Simulation summary

Within PBEsol, the (110) face of Ta-Nb-Cr-Ru compound TaNbCrRu [P4mm] (10.9 Å film) is found to have a density of electronic states g(E) within roughly 0.2 eV on either side of the Fermi level of 0.999 states/eV per atom. The (100) face of scandium aluminum silicide (ScAl2Si) [I-4m2] (9.7 Å film) was studied in PBEsol, where its density of electronic states g(E) within roughly 0.2 eV on either side of the Fermi level equals 0.500 states/eV per atom.